Computed values

zinc blende gallium(III) nitride(110) surface, 9.5 Å thick film by DFT (PBEsol) -> ionisation energy 5.84 eV; vs measured: GaN (P63mc): ionisation energy 7.5 eV (p-type; sum of electron affinity and band gap)